compound; space group; system; theory; remark; ⁹¹Zr isotropic hyperfine coupling constant [MHz]
monoclinic ZrO2; P21/c; Sr on Zr's site, charge -1, spin 1/2, about C1 symmetry, nucleus: Zr with 7 O at 2.03 to 2.32 Å, 3.92 Å from the atom with the most spin; HSE06; "this charge is never the stable one; the isotropic part is numerically unsure by about 3 MHz; the isotropic part lacks core polarization"; -7.97